First-principles data

crystal; system; theory; remark; average absolute nuclear quadrupole coupling constant C_Q of ¹⁷O across all sites [MHz]; magnitude of the ¹⁷O quadrupole coupling constant C_Q averaged over the 63 atoms with 3 metal nearest neighbors [MHz]; magnitude of the ¹⁷O quadrupole coupling constant C_Q averaged over the 39 atoms with 4 metal nearest neighbors [MHz]
amorphous In-Ga-Zn oxide (In:Ga:Zn = 2:3:1); 102 O atoms, defect-free, quenched sample 8; r2SCAN; "such values missed their lab check; a learned potential made the glass"; 4.23; 5.02; 2.94